Crystal; Space group; Case; Theory; E_f [eV/atom]
GaNbO4; I4_1/a; -; r2SCAN; -2.53
Li3Fe2O5; Cm; -; r2SCAN+U; -1.89
YMg3AsP2; R3m; -; r2SCAN+rVV10; -1.05
CuCo3O4; C2/m; -; r2SCAN+U; -1.04
Cu2Ni3S4; P321; no spin; r2SCAN+rVV10; -0.29
Cu2Au2TiO4; R-3m; -; r2SCAN+U; -1.18
MgRu2Te5; Pmn2_1; -; r2SCAN+rVV10; -0.51
Fe3Ni; P6_3/mmc; -; PBEsol; 0.07
Cu3As2; C2/m; -; r2SCAN+rVV10; 0.02
PrCoO3; Cmcm; -; r2SCAN+U; -2.44
BiGaZrO5; P2_1/c; -; r2SCAN+rVV10; -2.51
GaTaO2; Cmmm; -; r2SCAN; -2.04